Simulation summary

The etch step (*Si)2(*SiH)Ge(OH) + H2O(g) + H2O(g) → (*Si)(*SiH)Ge(OH)2 + *SiH + H2O(g) (H2O breaking the Ge-Si back bond, with a second H2O as the proton's relay) on H-terminated Si0.5Ge0.5(100)-(2×1) with one H per dimer atom (reacting Ge: initial d(Ge-O) = 1.81 Å, d(Ge-Si) = 2.40, 2.41, 2.46 Å, 2.41 Å bond broken, 1.22 nm² supercell) was studied in r2SCAN+rVV10 (remark: one random arrangement of the alloy), where its zero-point correction to the activation barrier (from the adsorbed state) equals -0.17 eV, its zero-point correction to the transition-state energy (relative to the separated reactants) equals 0.03 eV, its zero-point correction to the co-adsorption energy of both molecules before reaction equals 0.20 eV and its zero-point correction to the reaction energy (from the separated reactants to the separated products) equals 0.00 eV. Within rev-vdW-DF2, the loss of one H atom from adsorbed CH2CH to the Co(0001) surface, leaving CH2C* and H* is found to have a C-H distance in the transition state (breaking bond) of 1.60 Å, a magnitude of the transition state's imaginary frequency (rigid slab) of 723 cm-1, a net Bader charge on the adsorbate in the transition state of -0.54 e and a zero-point correction to the forward barrier of -0.10 eV. An O atom (bonded to 3 In; 1.95 Å from the defect) at interstitial H (charge +1; as a hydroxyl; nearest metals In at 2.5 Å, In at 2.7 Å, Zn at 2.7 Å, In at 2.9 Å and In at 3.1 Å) in amorphous In-Ga-Zn oxide (In:Ga:Zn = 10:1:1) was studied in LAK on r2SCAN geometries (remark: such values missed their lab check; a learned potential made the glass), where its quadrupole coupling C_Q of ¹⁷O equals 2.77 MHz. Within rev-vdW-DF2, the loss of one Cl atom from adsorbed IrCl(CO) to the Ir(111) surface, leaving Ir(CO)* and Cl* (remark: this method missed its lab check) is found to have an activation barrier from the adsorbed reactant of 0.70 eV. Tricarbonyl(trimethylenemethane)ruthenium adsorbed on a full inhibitor layer of butanal (bound by butanal + H* → C4H9O*; 3.0 per nm²), less one molecule per cell, on hydroxylated monoclinic ZrO2(-111), with 4.5 bridging OH per nm² (1.33 nm² cell, gas at 10 Pa) was studied in transition-state theory on r2SCAN+rVV10 (remark: not checked against measurements; with estimated vibrations), where its log10 of the equilibrium fractional coverage by the intact molecule, ignoring reactions (250 °C) equals -5.2. Within ωB97X-D3(BJ), gaseous Ga(Me-amd)⁻ (doublet, rearranged, anion of: (N,N'-dimethylacetamidinato)gallium) (remark: the ion is at best metastable) is found to have a zero-point energy of 3.557 eV. the reaction Rh(C2H4)2(Cp)* → Rh(cyclo[CCHCHCHCH])(C2H4)2* + H* on Rh(111) precovered with 1.3 (Cp) per nm² (cell cross-section 1.57 nm^2) was studied in harmonic transition-state theory on optB88-vdW//rev-vdW-DF2 (remark: the same calculation in rev-vdW-DF2 missed its lab check on clean surfaces' barriers; any barrier to entering the layer is left out; may be too fast, as any rise to the separated fragments isn't counted), where its log10 of the reaction probability per collision from the gas (300 °C, if the layer doesn't block it) equals 0.0. Within r2SCAN+rVV10, a free-standing (110) slab of monoclinic (P21/c) HfO2 with 8 cation layers (F substituted for O at 2 F per O, 1 O replaced per 38 Å² on each face) (remark: not checked against measurements) is found to have a mean cation Bader charge in cation layer 1 (counted from the surface, mean of both faces) of 2.64 e, a mean cation Bader charge in cation layer 2 (counted from the surface, mean of both faces) of 2.66 e, a mean cation Bader charge in cation layer 3 (counted from the surface, mean of both faces) of 2.65 e and a mean cation Bader charge in cation layer 4 (counted from the surface, mean of both faces) of 2.65 e. a single Co atom inserted into an amorphous SiCN:H network with 39 at.% H (mean of per-cell minimum-energy sites) was studied in HSE06 on r2SCAN geometries (remark: not checked against measurements; the glass is a bond-switching model; this method may prefer other sites; charge or spin leaves the guest in some cells; an electronic state is unsure; inside a band), where its transition level above valence band (+3/+2) equals -1.00 eV. Within HSE06 on r2SCAN geometries, an O atom (bonded to 3 In and 1 Zn; 2.99 Å from the defect) at interstitial H (charge -1; as H on metal; nearest metals Ga at 1.8 Å, In at 2.1 Å, Zn at 2.6 Å, Zn at 2.7 Å and In at 3.0 Å) in amorphous In-Ga-Zn-O (In:Ga:Zn = 2:1:1) (remark: such values missed their lab check; a learned potential made the glass; usually not the lowest form at this charge) is found to have a quadrupole coupling C_Q of ¹⁷O of -2.03 MHz. Within r2SCAN with semicore states, an O atom (bonded to 1 Ga and 3 Zn at 1.83 to 2.19 Å) in amorphous In-Ga-Zn oxide (In:Ga:Zn = 2:3:1) (defect-free, quenched sample 2) (remark: such values missed their lab check; a learned potential made the glass; the sign means little, as η is near 1) is found to have a quadrupole coupling C_Q of ¹⁷O of -2.53 MHz. Within HSE06-D3(BJ)//r2SCAN+rVV10, a neutral N atom on Si's site in hydrogen-terminated 4H-SiC(0001) surface (slab area 0.98 nm² per cell) (remark: includes a rearrangement of the surface; its k-points omit Γ, so the gap may be too wide; the dopant has lost some of that site's bonds) is found to have a computed gap of the thin slab with its surface states (with N in the top atomic layer) of 2.02 eV, a highest occupied level of the slab (with N in the top atomic layer, relative to vacuum) of -5.31 eV, a lowest unoccupied level of the slab (with N in the top atomic layer, relative to vacuum) of -3.30 eV, a computed gap of the thin slab with its surface states (with N in the third atomic layer) of 1.72 eV, a highest occupied level of the slab (with N in the third atomic layer, relative to vacuum) of -5.38 eV and a lowest unoccupied level of the slab (with N in the third atomic layer, relative to vacuum) of -3.66 eV. the gas-phase dissociation HfCl3(SMe)⁺ → HfCl3 + SMe⁺ was studied in ωB97M-V//ωB97X-D3(BJ) (remark: not checked against measurements), where its dissociation energy at 0 K equals 3.82 eV. Within harmonic transition-state theory on rev-vdW-DF2, the reaction Ni(tmeda)Cl2* + SiCl3* → Ni(tmeda)Cl* + SiCl4* on Ni/Si-terminated NiSi(111) (tmeda: tetramethylethylenediamine) (remark: this method missed its lab check on barriers; the path may rise further; only an estimate, as no saddle converged) is found to have a log10 of the forward rate constant in s⁻¹ (200 °C, per site at unit coverages) of 6.9, a log10 of the forward rate constant in s⁻¹ (300 °C, per site at unit coverages) of 7.7, a log10 of the forward rate constant in s⁻¹ (400 °C, per site at unit coverages) of 8.3 and a log10 of the backward rate constant in s⁻¹ (300 °C, per site at unit coverages) of 3.6. A Ga atom (neighbours O at 1.80, 1.82 and 1.86 Å; H at 1.68 Å; nearest metal Zn at 2.88 Å; 1.68 Å from the defect) at an O vacancy holding one H (charge +1; as H on metal; the missing O was bonded to 1 In, 1 Ga and 2 Zn; nearest metals Zn at 1.9 Å, Ga at 1.9 Å, In at 2.2 Å, Zn at 2.4 Å and In at 3.4 Å) in amorphous In-Ga-Zn-O (In:Ga:Zn = 1:1:2) was studied in r²SCAN (remark: such values missed their lab check; a learned potential made the glass; the sign means little, as η is near 1), where its quadrupole coupling C_Q of ⁷¹Ga equals 16.0 MHz and its field-gradient asymmetry η equals 0.93. Within HSE06 + one-dimensional multiphonon theory, a vacancy of Hf in HfSiO4 [I41/amd] (net spin 0 μB at charge -2 and 1 μB at charge -3) (remark: a lower electronic state was found; one charge is never the lowest (negative U); one vibration describes it poorly; near or past the s-wave limit, so it only shows fast capture; such values missed their lab check badly, and real capture can be far faster) is found to have a direct multiphonon capture cross-section at 300 K (hole capture at charge -3) of 3.2e-12 cm², a direct multiphonon capture cross-section at 150 K (hole capture at charge -3) of 4.8e-12 cm², a direct multiphonon capture cross-section at 450 K (hole capture at charge -3) of 2.4e-12 cm², a direct multiphonon capture coefficient at 300 K (hole capture at charge -3) of 2e-05 cm³/s and an activation energy of the capture cross-section near 300 K (hole capture at charge -3) of -0.02 eV. the decomposition Pt(CH2CHCH2)* → Pt(CH2CHCH)* + H* over Si-terminated PtSi(011), indexed with b < a < c was studied in RPBE//rev-vdW-DF2 (remark: this method puts whole depositions too far uphill), where its reaction energy (each species adsorbed separately) equals -0.04 eV. Within LAK on r2SCAN geometries, an O atom (bonded to 2 In and 1 Zn; 3.77 Å from the defect) at an O vacancy (charge +2; the missing O was bonded to 3 In and 1 Ga; nearest metals Ga at 2.1 Å, In at 2.4 Å, In at 2.4 Å, In at 2.6 Å and In at 3.1 Å) in amorphous InGaZnO4 of low density (5.53 g/cm³) (remark: such values missed their lab check; a learned potential made the glass) is found to have a quadrupole coupling C_Q of ¹⁷O of 4.14 MHz. Within RPBE//rev-vdW-DF2, dissociation of adsorbed MoOI2 into MoOI* and I* on Si-terminated Mo3Si(110) is found to have an activation barrier from the adsorbed reactant of 0.20 eV. Within r2SCAN+rVV10, the reaction Si-O + HCl → Si-Cl + H-O of one molecule with one Si-O bond in vitreous SiO2 (at the bond giving the lowest saddle point located) (remark: barely checked against measurements; a learned potential made the glass; probably about 0.2 eV too low, to judge by coupled cluster on molecules; a higher saddle may lie on the way) is found to have an activation barrier (from the molecule's lowest state beside the bond) of 1.02 eV. Ir65C35 in amorphous form (generated by the melt-quench method, ionic motion neglected) was studied in LDA + Kubo-Greenwood on PBEsol geometries (remark: the same calculation in r2SCAN missed its lab check on glasses; some light atoms bonded to each other; a learned potential made the glass), where its residual resistivity equals 160 μΩ cm. Within DD-RSH-CAM + a hydrogenic model with r2SCAN's band mass, interstitial Zn in 1T-HfS2 [P-3m1] (remark: a lower state may be missing; this method missed its lab check) is found to have a transition level above valence band (+2/+1) of 1.95 eV, a transition level below conduction band (+2/+1) of 0.10 eV, a transition level above valence band (+1/0) of 2.02 eV and a transition level below conduction band (+1/0) of 0.02 eV. N bound to a monovacancy in tungsten (W) [Im-3m] (N coordinated by 5 W) was studied in r²SCAN, where its shortest N-W distance equals 2.04 Å and its distance of N from the nearest ideal W site (a vacated one) equals 1.36 Å. Within HISS, a copper substitutional on indium (CuIn) in bixbyite indium(III) oxide (6-fold O-coordinated In site, mean distance 2.18 Å, total magnetic moment 3 μB for q = +1 and 2 μB for q = 0) (remark: the spin is unsure; the carrier changes its orbital on the way; from an extrapolated curve; such barriers missed their lab check, and real ones can be far lower) is found to have a classical capture barrier from the configuration-coordinate curves (electron capture at charge +1) of 0.63 eV.